DFT results

r2SCAN predicts that GdV (P4/nmm) has a maximum local magnetic moment of 7.21 μ_B, a μ_0M of 0.00 T, a spin polarization ratio at the Fermi energy (absolute value) of 0.00 % and an energy gain of the FM state over the most stable alternative spin configuration of -114 meV per magnetic atom.